Rb$_{2}$Mg$_{5}$As$_{4}$ [Cmcm], substitutional vanadium impurity at the magnesium site, site 8f at 0 0.36 0.61 | HSE | transition level above valence band (+1/0): 0.81 eV | transition level below conduction band (+1/0): 1.29 eV | transition level above valence band (0/-1): 2.03 eV | transition level below conduction band (0/-1): 0.07 eV
ordered BaSe$_{0.25}$S$_{0.75}$ [Cmmm], substitutional fluorine impurity at the selenium site | HSE (remark: further charges may be stable) | transition level above valence band (+1/0): 2.96 eV | transition level below conduction band (+1/0): 0.04 eV